Simulation summary

We ran optB88-vdW//rev-vdW-DF2 on the (111) facet of nickel silicide NiSi₂ (Fm3̄m) (outer planes as cut: Si/Si/Ni/Si at depths of 0.0/1.6/2.4/3.1 Å) (remark: not checked against measurements; in this method the crystal is unstable against its neighbouring phases) and found that its E_surf (at mid-range chemical potentials) is 1.38 J m-2. We ran transition-state theory on rev-vdW-DF2//r2SCAN+rVV10 on (2,4-dimethylpentadienyl)(ethylcyclopentadienyl)ruthenium adsorbed on amorphous Si3N4 with 4.3 NH2 and 4.3 NH per nm² (1.16 nm² cell, gas at 10 Pa) (remark: not checked against measurements; one patch of a glass that a learned potential made; the slab has a lower form) and found that its log10 of the equilibrium site occupancy (fraction of sites) by the intact molecule at 250 °C, neglecting reactions is -7.0. When a Ga atom (with a share of the trapped electrons; neighbours O at 1.86, 1.90 and 1.97 Å; nearest metal In at 2.72 Å; 3.58 Å from the defect) at interstitial H (charge -1; as a hydroxyl; nearest metals Ga at 2.6 Å, Ga at 2.6 Å, Zn at 3.1 Å, Zn at 3.1 Å and Zn at 3.2 Å) in a-InGaZnO₄ model prepared by cooling at 3 K/ps is calculated with LAK on r2SCAN geometries (remark: such values missed their lab check; a learned potential made the glass; metals trap two of the electrons, and in HSE06 such forms are almost never as stable as charge +1; includes a lasting rearrangement of the glass), the C_Q (e²qQ/h) of ⁷¹Ga is -18.3 MHz and the EFG tensor asymmetry is 0.42. When La interstitial in a-Al₂O₃ (mean over cells' lowest sites) is calculated with DD-PBE0 on r2SCAN geometries (remark: not checked against measurements; a learned potential made the glass; a charge between them is left out, as it didn't stay on the guest), the transition level ε(+/3+) measured from the VBM is 5.25 eV. When an additional O atom in a-Ta₅₀Si₂₀N₃₀ (mean over cells, without zero-point energy) is calculated with PBEsol on rescaled r2SCAN geometries (remark: not checked against measurements; the glass itself settled at a site, which makes this unsure; for H in metallic glasses such barriers are mostly above the measured ones; a learned potential made the glass), the activation energy for diffusion is 2.16 eV. When the gas-phase ion-pair formation e⁻ + SiMe2(NHtBu) → SiMe2⁻ + NHtBu⁺ (rearranged) + e⁻ is calculated with B2GP-PLYP-D3(BJ)//ωB97X-D3(BJ) (remark: not checked against measurements), the 0 K thermochemical limit for the reaction is 7.74 eV. We ran harmonic transition-state theory on optB88-vdW//rev-vdW-DF2 on the reaction chain-C6* → CCCC* + C2* on Si-terminated CoSi2(111) (chain-C6: a chain of bare carbon atoms) (remark: the same calculation in rev-vdW-DF2 missed its lab check on barriers; the surface itself rearranges) and found that its log₁₀ of the forward rate constant kf (s⁻¹) at 200 °C is 4.1, its log₁₀ of the forward rate constant kf (s⁻¹) at 300 °C is 5.8, its log₁₀ of the forward rate constant kf (s⁻¹) at 400 °C is 7.0 and its log10(k_rev/s⁻¹) at 300 °C, per site at unit coverages is 7.9. We ran HSE06//r2SCAN+rVV10 on initially bare Si0.5Ge0.5(100), with buckled dimers (p(2×2)), after adsorbing 9.8 F per nm² (1.23 nm² cell) (remark: a rebuilt layer, which a real surface needn't reach; one random arrangement of the alloy; r2SCAN+rVV10 missed its lab check on level shifts) and found that its change in the vacuum level from the unmodified surface, with potentials aligned deep in the slab is 1.00 eV. We ran B3LYP-D4/C-PCM on the second intermediate in the aqueous cleavage of the Mo-O bond of MoO2(OH)-OMoO2OH (a cluster model of MoO3) by acetic acid (3 further explicit waters, etchant at 1 mol/L, a path on which the metal first binds the new group; at this point: with the bond whole and a new group other than water on the metal) and found that its Mo–O(leaving group) distance is 2.003 Å. When the reaction H* + H* → H2(g) (recombinative desorption) at two neighbouring top atoms (Ga-H and Ga-H) on H-covered GaN(0001), strained by +3.0% in its plane (H on three top atoms in four, 1.11 nm² cell) is calculated with HSE06-D3(BJ)//r2SCAN+rVV10 (remark: not checked against measurements), the ΔE_rxn (separated products) is 2.49 eV, the reaction energy with products still adsorbed is 2.27 eV and the desorption energy E_des (gaseous product) is 0.22 eV. We ran DFT-r2SCAN on an O atom (neighbours Zn at 1.97 Å (which has 5 O), In at 2.10 Å (5 O), In at 2.18 Å (5 O), In at 2.27 Å (5 O); 2.55 Å from the defect) at an O vacancy holding one H (charge +1; as H on metal; the missing O was bonded to 4 In; nearest metals In at 2.1 Å, In at 2.3 Å, In at 2.3 Å, In at 2.5 Å and Ga at 3.5 Å) in amorphous In-Ga-Zn oxide (In:Ga:Zn = 3:1:2) (remark: not checked against measurements; a learned potential made the glass; without the cell's charged background, about 0.2 eV higher per unit of positive charge; with the core hole its sign may differ) and found that its initial-state O 1s core-level binding energy shift relative to the O average in the defect-free film is 0.25 eV and its O 1s BE shift (initial state only, same atom, defective minus pristine) is 0.49 eV. We ran DFT-r2SCAN on an O atom (bonded to 2 In, 1 Ga and 1 Zn; 2.96 Å from the defect) at an O vacancy (charge 0; the missing O was bonded to 3 In and 1 Zn; nearest metals In at 1.8 Å, In at 2.0 Å, Zn at 2.1 Å, In at 2.6 Å and Ga at 3.3 Å) in amorphous InGaZnO_x (In/Ga/Zn molar ratio 2/1/1) (remark: not checked against measurements; a learned potential made the glass; with the core hole its sign may differ) and found that its initial-state O 1s core-level binding energy shift relative to the O average in the defect-free film is -0.20 eV and its O 1s BE shift (initial state only, same atom, defective minus pristine) is 0.17 eV.